DFT results

Q: What does PBEsol give for a neutral silver vacancy (VAg) (site 6 of 6) in BaAg10Zn2 [P-1] (supercell of 26 atoms)?
A: The N(E) within ~0.4 eV of E_F is 0.331 states/eV per atom.

Task: estimate the BEEF-vdW result for a neutral copper vacancy (VCu) (4-fold site) in Cu7BiO12 [Im-3] (supercell of 40 atoms).
Answer: N(E) within ~0.4 eV of E_F 0.582 states/eV per atom

Task: estimate the LDA result for a neutral Se-on-Sn antisite in Ag4Sn3Se8 [R-3m] (30-atom cell).
Answer: N(E) within ~0.4 eV of E_F 0.338 states/eV per atom

Task: estimate the r2SCAN result for TiNb2Mo6 [P-31m].
Answer: N(E) within ~0.4 eV of E_F 0.683 states/eV per atom

Task: estimate the r²SCAN+D3(BJ)-ATM+SOC result for Zn substituting for Au in Nb3Au2 [I4/mmm] (1 in 10).
Answer: N(E) within ~0.4 eV of E_F 0.591 states/eV per atom

Q: What does rev-vdW-DF2 give for boron-site selenium (SeB) in Sc3TlB [R-3m] (1 in every 7 substituted)?
A: The N(E) within ~0.4 eV of E_F is 0.813 states/eV per atom.

Q: What does AM05 give for silicon-site zinc (ZnSi) in HfCu2Si2 [I4/mmm] (1 in every 10 substituted)?
A: The N(E) within ~0.4 eV of E_F is 0.209 states/eV per atom.

Task: estimate the HSEsol result for Mg4IrNiIn2 [P-6m2].
Answer: N(E) within ~0.4 eV of E_F 0.398 states/eV per atom

Q: What does HISS give for tantalum-site niobium (Nb_Ta) (site 3 of 4) in Ta4V2C3 [P3m1] (1 in every 16 substituted)?
A: The N(E) within ~0.4 eV of E_F is 0.277 states/eV per atom.

Q: What does r2SCAN give for Ti6CuNi [P4/mmm]?
A: The N(E) within ~0.4 eV of E_F is 1.097 states/eV per atom and the excess enthalpy over a mechanical mixture of P4/mmm Ti3Cu and P4/mmm Ti3Ni is 11.50 meV atom⁻¹.

Task: estimate the r2SCAN result for NiCu3Al2 [C2/m].
Answer: N(E) within ~0.4 eV of E_F 0.540 states/eV per atom

Q: What does HSE06 give for Au substituting for Zn (site 1 of 2) in SrAg6Zn6 [C2/m] (1 in 12)?
A: The N(E) within ~0.4 eV of E_F is 0.296 states/eV per atom.

Task: estimate the HSE06 result for a neutral Y vacancy in Y2Co3Ge [R-3m] (24-atom cell) (remark: doubtful: the cells may be in different spin or electronic states, so their differences needn't come from the stated change).
Answer: N(E) within ~0.4 eV of E_F 0.376 states/eV per atom

Q: What does HSE06 give for Mo substituting for Ti (site 2 of 2) in Ti3C2N [C2/m] (1 in 15)?
A: The N(E) within ~0.4 eV of E_F is 0.223 states/eV per atom.

Task: estimate the r²SCAN+rVV10 result for ZrMoHfTaC2N2 [C2/m].
Answer: N(E) within ~0.4 eV of E_F 0.315 states/eV per atom

Q: What does HSE06 give for gallium-site germanium (GeGa) in LaRu2Ga3 [P6/mmm] (1 in every 18 substituted)?
A: The N(E) within ~0.4 eV of E_F is 0.555 states/eV per atom.

Task: estimate the AM05 result for B2 PdCu [Pm-3m].
Answer: N(E) within ~0.4 eV of E_F 1.164 states/eV per atom

Task: estimate the TPSS result for aluminum-site gallium (GaAl) (next to 3 Al and 5 Au) in Sr2Au5Al5 [Pmmm] (1 in every 10 substituted).
Answer: N(E) within ~0.4 eV of E_F 0.374 states/eV per atom

Task: estimate the r2SCAN result for copper-site gold (AuCu) (site 3 of 5) in RuCo4Cu9 [P-6m2] (Au doping level: 11.1%).
Answer: N(E) within ~0.4 eV of E_F 0.610 states/eV per atom, spin polarization ratio near the Fermi energy -33.76 %, total spin moment per cell 8.385 μB and largest atomic spin magnetic moment 2.015 μB

Q: What does LDA give for TaNbRu3 [Cmcm]?
A: The N(E) within ~0.4 eV of E_F is 0.735 states/eV per atom.

Task: estimate the r²SCAN+D3(BJ) result for a neutral tellurium vacancy (VTe) (6-fold site) in BiSb2Te4 [R-3m] (supercell of 28 atoms).
Answer: N(E) within ~0.4 eV of E_F 0.174 states/eV per atom

Q: What does r2SCAN give for antimony-site tin (SnSb) in MgCuSb [Pnma] (1 in every 16 substituted)?
A: The N(E) within ~0.4 eV of E_F is 0.136 states/eV per atom.

Task: estimate the r²SCAN+rVV10 result for Bi substituting for Sb (5-fold site) in La2ZrRh4Sb3 [P-4m2] (1 in 9).
Answer: N(E) within ~0.4 eV of E_F 0.694 states/eV per atom

Q: What does PBEsol give for arsenic-site aluminum (AlAs) (next to 3 Pd and 6 Zr) in ZrPdAs [P31m] (1 in every 9 substituted) (remark: doubtful: the average over energy may be far from the value at the Fermi level itself, and can even change the other way)?
A: The N(E) within ~0.4 eV of E_F is 0.567 states/eV per atom.

Task: estimate the PBEsol result for a neutral Y interstitial in Y2AuIn8 [P4/mmm] (33-atom cell).
Answer: N(E) within ~0.4 eV of E_F 0.423 states/eV per atom

Task: estimate the HSE06 result for Ga3SiSn4Bi4 [Cm].
Answer: N(E) within ~0.4 eV of E_F 0.438 states/eV per atom and excess enthalpy over a mechanical mixture of I4mm GaSnBi and I4mm SiSnBi 5.136 meV atom⁻¹

Task: estimate the r²SCAN+D3(BJ) result for tantalum-site gadolinium (GdTa) (14-fold site) in Ta2Se [P4/nmm] (1 in every 16 substituted).
Answer: N(E) within ~0.4 eV of E_F 0.516 states/eV per atom and spin polarization ratio near the Fermi energy -2.07 %

Task: estimate the LDA result for Bi substituting for Ge in Cu2Sb-type MnAlGe [P4/nmm] (1 in 8).
Answer: N(E) within ~0.4 eV of E_F 0.489 states/eV per atom, spin polarization ratio near the Fermi energy 5.59 %, total spin moment per cell 19.02 μB and largest atomic spin magnetic moment 2.747 μB

Task: estimate the HSE06 result for a neutral Sn interstitial in Co5Ga3Sn2 [P21/m] (40-atom cell).
Answer: N(E) within ~0.4 eV of E_F 0.456 states/eV per atom

Task: estimate the PBEsol result for molybdenum-site manganese (MnMo) in β-molybdenum diboride [R-3m] (1 in every 8 substituted).
Answer: N(E) within ~0.4 eV of E_F 0.310 states/eV per atom

Q: What does r²SCAN+D3(BJ) give for palladium-site gold (AuPd) in PdAl2 [Pnma] (1 in every 8 substituted)?
A: The N(E) within ~0.4 eV of E_F is 0.213 states/eV per atom.

Q: What does optPBE-vdW give for vanadium-site niobium (Nb_V) in VMo7 [R-3m] (1 in every 4 substituted)?
A: The N(E) within ~0.4 eV of E_F is 0.592 states/eV per atom.